{"formula": "Tl2Cu2SnS4", "sg": "Ibam", "xc": "r2SCAN's bands fitted to HSE06's (with spin-orbit coupling)", "input bandgap (HSE06+SOC) [eV]": 0.92}
{"formula": "cinnabar-type HgSe", "sg": "P3221", "xc": "r2SCAN's bands fitted to HSE06's (with spin-orbit coupling)", "input bandgap (HSE06+SOC) [eV]": 1.23}